First-principles data

formula; space group; system; theory; remark; result
Cu2O(100) slab with 5.6 bridge-bonded OH per nm² (native Cu oxide model); -; "reaction O-H* + HfCl4 → O-HfCl3* + HCl at a full inhibitor layer of acetic acid (bound by AcOH + OH* → C2H3O2* + H2O; 5.6 per nm²), less one molecule per cell,, 1.43 nm² cell, gas at 10 Pa"; transition-state theory on HSE06-D3(BJ)//r²SCAN+rVV10; "not checked against measurements; an unconfirmed saddle; with estimated vibrations"; "log10 of the net rate per site in s⁻¹ at 150 °C, for this reaction in the absence of competing ones -3.0; log10 of the net rate per site in s⁻¹ at 250 °C, for this reaction in the absence of competing ones 0.1; log10 of the net rate per site in s⁻¹ at 350 °C, for this reaction in the absence of competing ones 2.1"
initially bare TiN(100) after replacing 1.4 N per nm² with O; -; 0.71 nm² cell; r²SCAN+rVV10; -; "work function Φ 2.71 eV; ΔΦ relative to the unmodified surface -0.10 eV"
wurtzite-structure AlN with 16.7% of its cation sites occupied by B; -; (0001) film at +3% biaxial strain, one quasi-random Al40B8N48 cell, uniform polarization reversal through the layered hexagonal structure; r²SCAN+rVV10; not checked against measurements; "energy barrier to polarisation reversal, ΔEb 257.5 meV per formula unit; E_reversed − E_initial (dopants fixed in place) 3.2 meV per formula unit"
wurtzite GaN with In on 8.33% of the cation sites; -; stress-free, one quasi-random Ga44In4N48 cell, single domain; DFT-PBEsol; not checked against measurements; "C11 328 GPa; C12 126 GPa; C13 93 GPa; C33 362 GPa; C44 86 GPa"
alpha-quartz SiO2; P3221; C on O's site next to P on Si's site, charge 0, spin 1/2, about C1 symmetry, nucleus: C with 1 P at 1.64 Å and 1 Si at 1.77 Å, part of the defect and with the most spin; DFT-HSE06; -; "smallest-magnitude principal component of the carbon-13 HFC tensor -6.59 MHz; ¹³C hyperfine principal value A2 (intermediate in magnitude) -8.62 MHz; largest-magnitude principal value of the ¹³C hyperfine tensor 190 MHz; core contribution to A_iso(¹³C) -73.7 MHz"
S-for-Ru substitution at the CSL interface of RuAl(110) and WC-type TaN(0001) (Ta-terminated); -; one solute atom per 1.51 nm², matched at 6:10 surface cells, rotated by 24.7°, TaN strained by 1.6% and -0.5%; RPBE; "the same calculation in r2SCAN missed its lab check; an idealized interface, with no sites tried inside the TaN; the conductor would break within itself first"; change in Griffith work of interfacial separation per solute atom (Rice-Wang, negative if embrittling), solute on the RuAl fracture surface -1.36 eV
the reaction N(CH3)2* + O* → CH3NCH2* + OH* on Cu(111); -; -; optB88-vdW//rev-vdW-DF2; the same calculation in rev-vdW-DF2 missed its lab check; barrier height from the separately adsorbed reactants 0.80 eV
adsorbate-free Si0.5Ge0.5(100) with p(2×2) dimer buckling; -; one impact of a neutral 25 eV Ar atom, incident along the normal, aimed at a point 0.1 Å from the highest Si atom, on a line that passes 0.10 Å from Si 0.9 Å below the top and 1.97 Å from Ge 3.1 Å below the top, slab at 0 K, depths below the host's highest atom, negative above it; r²SCAN molecular dynamics; one trajectory, not a mean; "distance of the incident particle from the nearest target atom 46.7 fs into the simulation 2.53 Å; distance of the incident particle from the nearest target atom 70 fs into the simulation 2.68 Å; distance of the incident particle from the nearest target atom 113.6 fs into the simulation 3.16 Å; distance of the incident particle from the nearest target atom 155.6 fs into the simulation 2.92 Å; distance of the incident particle from the nearest target atom 197.6 fs into the simulation 3.28 Å; distance of the incident particle from the nearest target atom 233.6 fs into the simulation 4.11 Å"
freestanding ZrO2 membrane with (010) faces and 6 cation layers, derived from the polar oIII polymorph (Pca2_1); -; polar axis c, with 2 NH3 taken up on each face per 27 Å² cell; one-shot HSE06 on r²SCAN+rVV10 orbitals and geometries; "not checked against measurements; sensitive to the arrangement of H; the k-mesh can miss a band edge"; χ (bulk CBM, two-surface average) 0.47 eV
single gas-phase pair of neutral F and Ru atoms; -; lowest electronic state found, head-on collision, by centre-of-mass energy; scalar-relativistic ωB97M-V; not checked against measurements; "distance of closest approach at 1 eV 1.417 Å; distance of closest approach at 3 eV 1.366 Å; distance of closest approach at 10 eV 1.251 Å; distance of closest approach at 30 eV 1.083 Å; distance of closest approach at 100 eV 0.854 Å; distance of closest approach at 300 eV 0.658 Å"
clean Mo(110) surface; -; "surface Mo atom (bonded to 10 Mo, and to P and Cl of the adsorbate; 0.1 Å above the adsorbate-free surface's top heavy atom) beside reacted PCl3 (split into P (on Mo) and 3 × Cl (on Mo)), coverage 0.89 per nm²"; r²SCAN+rVV10; other products may be lower; "d_min(Mo–Mo) 2.67 Å; largest bond length d(Mo–Mo) 3.29 Å; Mo(surface)-P(adsorbate) bond distance 2.43 Å; Mo(surface)-Cl(adsorbate) bond distance 2.63 Å"
gaseous InI3; -; name: indium triiodide; ωB97M-V//ωB97X-D3(BJ); -; "I 5p character of the added electron's orbital in the geometry-optimised anion 41 %; In 5s character of the added electron's orbital in the geometry-optimised anion 33 %; In 5p character of the added electron's orbital in the geometry-optimised anion 20 %; added-electron orbital character not attributable to occupied free-atom shells (geometry-optimized anion) 6 %; r_rms of the extra electron's orbital in the relaxed anion 2.5 Å"